compound; space group; system; method; remark; result
orthorhombic Fe₁₃Ga₃; Amm2; at 10 GPa; r²SCAN; -; "DOS near EF (about ±0.4 eV) 0.506 states/eV per atom; spin polarization near the Fermi level -32.37 %; largest on-site spin moment 2.672 μB"
trigonal Ta₂Mo₃C₂N₃; P3m1; -; LAK; doubtful: it includes the strain energy of another functional's geometry; heat of formation -0.6 eV per atom
tetragonal RuCo₂Ir₂ZnGa₂; P4mm; -; GGA-PBEsol; -; "DOS near EF (about ±0.2 eV) 0.570 states/eV per atom; spin polarization near the Fermi level 11.16 %; largest on-site spin moment 1.390 μB"
orthorhombic Ge₃NbO₈; Cmmm; -; DFT-LDA; -; DOS near EF (about ±0.4 eV) 0.142 states/eV per atom